First-principles data

MoO2Br(ads) on hex. MoSi2(10-11) (Si-term.)
functional: rev-vdW-DF2
shortest Mo–Si bond length between adsorbate and surface: 2.46 angstrom
d_min(Mo_ads-Mo_surf): 2.79 angstrom
shortest O–Si bond length between adsorbate and surface: 1.68 angstrom
shortest O–Mo bond length between adsorbate and surface: 2.18 angstrom
d(Mo–Br) in the adsorbate: 2.43 angstrom
longest molybdenum-oxygen bond length in the adsorbate: 1.99 angstrom